1. CaBa<sub>3</sub>Te<sub>2</sub>O<sub>9</sub> in P-3m1: r²SCAN Ba 5p electron count per atom (filled states) 5.9, barycentre of the filled part of the Ba 5p band referenced to the Fermi energy -13.45 eV, Te 5s electron count per atom (filled states) 1.1, barycentre of the filled part of the Te 5s band referenced to the Fermi energy -9.86 eV, Te 5p electron count per atom (filled states) 1.5, barycentre of the filled part of the Te 5p band referenced to the Fermi energy -7.10 eV
2. TiPN<sub>3</sub> in C2/c: r²SCAN Ti 3d electron count per atom (filled states) 2.1, barycentre of the filled part of the Ti 3d band referenced to the valence band edge E<sub>v</sub> -3.75 eV, P 3p electron count per atom (filled states) 1.3, barycentre of the filled part of the P 3p band referenced to the valence band edge E<sub>v</sub> -6.54 eV, N 2p electron count per atom (filled states) 4.3, barycentre of the filled part of the N 2p band referenced to the valence band edge E<sub>v</sub> -3.71 eV
3. ZnAu<sub>3</sub>Sr<sub>2</sub>Ge<sub>4</sub> in P-4m2: r²SCAN Ge 4p electron count per atom (filled states) 3.3, barycentre of the filled part of the Ge 4p band referenced to the Fermi energy -3.11 eV
4. VCr<sub>2</sub>Na<sub>2</sub>Te<sub>6</sub> in C2/m: r2SCAN+rVV10 Cr 3d electron count per atom (filled states) 4.9, barycentre of the filled part of the Cr 3d band referenced to the Fermi energy -2.02 eV, V 3d electron count per atom (filled states) 3.8, barycentre of the filled part of the V 3d band referenced to the Fermi energy -1.44 eV, Te 5s electron count per atom (filled states) 1.8, barycentre of the filled part of the Te 5s band referenced to the Fermi energy -10.90 eV
5. IrRuCoTa in Pmmm: r²SCAN Ta 5d electron count per atom (filled states) 3.9, barycentre of the filled part of the Ta 5d band referenced to the Fermi energy -3.37 eV, Co 3d electron count per atom (filled states) 7.7, barycentre of the filled part of the Co 3d band referenced to the Fermi energy -2.13 eV, Ru 4d electron count per atom (filled states) 7.3, barycentre of the filled part of the Ru 4d band referenced to the Fermi energy -2.79 eV
6. Fe<sub>5</sub>VP<sub>6</sub>O<sub>24</sub> in P1: r2SCAN+U Fe 3d electron count per atom (filled states) 5.7, barycentre of the filled part of the Fe 3d band referenced to the valence band edge E<sub>v</sub> -6.15 eV, V 3d electron count per atom (filled states) 2.9, barycentre of the filled part of the V 3d band referenced to the valence band edge E<sub>v</sub> -3.92 eV, P 3p electron count per atom (filled states) 1.0, barycentre of the filled part of the P 3p band referenced to the valence band edge E<sub>v</sub> -6.28 eV
7. ZnZr<sub>4</sub>As in P4/mcc: r²SCAN As 4p electron count per atom (filled states) 3.6, barycentre of the filled part of the As 4p band referenced to the Fermi energy -4.12 eV
8. WBi<sub>2</sub>O<sub>6</sub> in Aea2: r²SCAN Bi 6s electron count per atom (filled states) 1.8, barycentre of the filled part of the Bi 6s band referenced to the valence band edge E<sub>v</sub> -7.90 eV, Bi 6p electron count per atom (filled states) 1.3, barycentre of the filled part of the Bi 6p band referenced to the valence band edge E<sub>v</sub> -3.29 eV, W 5d electron count per atom (filled states) 3.1, barycentre of the filled part of the W 5d band referenced to the valence band edge E<sub>v</sub> -4.53 eV
9. C<sub>11</sub>H<sub>15</sub>NO<sub>2</sub> in P2<sub>1</sub>: r2SCAN+rVV10 C 2p electron count per atom (filled states) 2.8, barycentre of the filled part of the C 2p band referenced to the valence band edge E<sub>v</sub> -4.60 eV, H 1s electron count per atom (filled states) 0.7, barycentre of the filled part of the H 1s band referenced to the valence band edge E<sub>v</sub> -5.31 eV, O 2p electron count per atom (filled states) 4.8, barycentre of the filled part of the O 2p band referenced to the valence band edge E<sub>v</sub> -3.46 eV
10. C<sub>10</sub>H<sub>22</sub>O<sub>4</sub> in P2<sub>1</sub>/c: r2SCAN+rVV10 C 2p electron count per atom (filled states) 2.9, barycentre of the filled part of the C 2p band referenced to the valence band edge E<sub>v</sub> -4.21 eV, H 1s electron count per atom (filled states) 0.7, barycentre of the filled part of the H 1s band referenced to the valence band edge E<sub>v</sub> -4.56 eV, O 2p electron count per atom (filled states) 4.7, barycentre of the filled part of the O 2p band referenced to the valence band edge E<sub>v</sub> -3.59 eV
11. LiSbSiO<sub>5</sub> in C2/c: r²SCAN Sb 5s electron count per atom (filled states) 0.6, barycentre of the filled part of the Sb 5s band referenced to the valence band edge E<sub>v</sub> -8.72 eV, Sb 5p electron count per atom (filled states) 1.1, barycentre of the filled part of the Sb 5p band referenced to the valence band edge E<sub>v</sub> -5.28 eV, Si 3p electron count per atom (filled states) 0.9, barycentre of the filled part of the Si 3p band referenced to the valence band edge E<sub>v</sub> -4.17 eV
12. Nb2RhPd6 in C2/m: r²SCAN Nb 4d electron count per atom (filled states) 4.0, barycentre of the filled part of the Nb 4d band referenced to the Fermi energy -3.13 eV, Rh 4d electron count per atom (filled states) 8.3, barycentre of the filled part of the Rh 4d band referenced to the Fermi energy -2.92 eV, Pd 4d electron count per atom (filled states) 9.2, barycentre of the filled part of the Pd 4d band referenced to the Fermi energy -3.28 eV
13. MnTl<sub>2</sub>Cs<sub>2</sub>Cl<sub>6</sub> in C2/m: r2SCAN+U+rVV10 Cs 5p electron count per atom (filled states) 6.0, barycentre of the filled part of the Cs 5p band referenced to the valence band edge E<sub>v</sub> -7.30 eV, Tl 6s electron count per atom (filled states) 1.9, barycentre of the filled part of the Tl 6s band referenced to the valence band edge E<sub>v</sub> -3.64 eV, Tl 6p electron count per atom (filled states) 0.8, Mn 3d electron count per atom (filled states) 5.2
14. ErS<sub>2</sub> in P2<sub>1</sub>/c: r²SCAN Er 5d electron count per atom (filled states) 1.9, S 3p electron count per atom (filled states) 4.5, barycentre of the filled part of the S 3p band referenced to the valence band edge E<sub>v</sub> -3.35 eV
15. SnZn<sub>2</sub>Hf in P4/mmm: r²SCAN Hf 5d electron count per atom (filled states) 3.9, barycentre of the filled part of the Hf 5d band referenced to the Fermi energy -2.63 eV, Zn 3d electron count per atom (filled states) 9.9, barycentre of the filled part of the Zn 3d band referenced to the Fermi energy -7.89 eV, Sn 5s electron count per atom (filled states) 1.4, barycentre of the filled part of the Sn 5s band referenced to the Fermi energy -8.67 eV
16. PbNbK<sub>8</sub>As<sub>5</sub> in C2/c: r2SCAN+rVV10 K 3p electron count per atom (filled states) 6.0, barycentre of the filled part of the K 3p band referenced to the valence band edge E<sub>v</sub> -14.53 eV, Nb 4d electron count per atom (filled states) 4.1, Pb 6s electron count per atom (filled states) 1.7, barycentre of the filled part of the Pb 6s band referenced to the valence band edge E<sub>v</sub> -7.99 eV, Pb 6p electron count per atom (filled states) 2.5
17. Mo<sub>2</sub>NbTi in P4/mmm: r²SCAN Ti 3d electron count per atom (filled states) 2.8, barycentre of the filled part of the Ti 3d band referenced to the Fermi energy -1.40 eV, Nb 4d electron count per atom (filled states) 4.2, barycentre of the filled part of the Nb 4d band referenced to the Fermi energy -2.06 eV, Mo 4d electron count per atom (filled states) 5.4, barycentre of the filled part of the Mo 4d band referenced to the Fermi energy -1.81 eV
18. Sc3GaAl in Cmcm: r²SCAN Al 3p electron count per atom (filled states) 2.4, barycentre of the filled part of the Al 3p band referenced to the Fermi energy -2.35 eV
19. Ga<sub>5</sub>ScLa<sub>4</sub> in P4/mmm: r²SCAN La 5d electron count per atom (filled states) 2.2, barycentre of the filled part of the La 5d band referenced to the Fermi energy -1.91 eV, La 4f electron count per atom (filled states) 0.2, barycentre of the filled part of the La 4f band referenced to the Fermi energy -1.01 eV, Sc 3d electron count per atom (filled states) 1.8, barycentre of the filled part of the Sc 3d band referenced to the Fermi energy -1.77 eV
20. Ti<sub>2</sub>ON<sub>2</sub> in P1: r²SCAN Ti 3d electron count per atom (filled states) 2.1, barycentre of the filled part of the Ti 3d band referenced to the valence band edge E<sub>v</sub> -3.27 eV, O 2p electron count per atom (filled states) 4.9, barycentre of the filled part of the O 2p band referenced to the valence band edge E<sub>v</sub> -4.01 eV, N 2p electron count per atom (filled states) 4.1, barycentre of the filled part of the N 2p band referenced to the valence band edge E<sub>v</sub> -2.53 eV
21. HgK<sub>2</sub>TeSe in P2<sub>1</sub>/m: r2SCAN+rVV10 K 3p electron count per atom (filled states) 6.0, barycentre of the filled part of the K 3p band referenced to the valence band edge E<sub>v</sub> -13.63 eV, Hg 5d electron count per atom (filled states) 9.9, barycentre of the filled part of the Hg 5d band referenced to the valence band edge E<sub>v</sub> -6.73 eV, Te 5s electron count per atom (filled states) 1.9, barycentre of the filled part of the Te 5s band referenced to the valence band edge E<sub>v</sub> -10.60 eV
22. PbZnKRb in Amm2: r²SCAN Rb 4p electron count per atom (filled states) 6.0, barycentre of the filled part of the Rb 4p band referenced to the valence band edge E<sub>v</sub> -12.66 eV, K 3p electron count per atom (filled states) 6.0, barycentre of the filled part of the K 3p band referenced to the valence band edge E<sub>v</sub> -15.58 eV, Zn 3d electron count per atom (filled states) 10, barycentre of the filled part of the Zn 3d band referenced to the valence band edge E<sub>v</sub> -7.17 eV
23. pyrochlore Sc2Si2O7 in Fd-3m: r²SCAN Sc 3d electron count per atom (filled states) 1.2, barycentre of the filled part of the Sc 3d band referenced to the valence band edge E<sub>v</sub> -3.19 eV, Si 3p electron count per atom (filled states) 0.9, barycentre of the filled part of the Si 3p band referenced to the valence band edge E<sub>v</sub> -5.28 eV, O 2p electron count per atom (filled states) 5.1, barycentre of the filled part of the O 2p band referenced to the valence band edge E<sub>v</sub> -3.04 eV
24. Ba<sub>3</sub>P<sub>4</sub> in Fdd2: r2SCAN+rVV10 Ba 5p electron count per atom (filled states) 6.0, barycentre of the filled part of the Ba 5p band referenced to the valence band edge E<sub>v</sub> -13.28 eV, P 3p electron count per atom (filled states) 4.2, barycentre of the filled part of the P 3p band referenced to the valence band edge E<sub>v</sub> -2.44 eV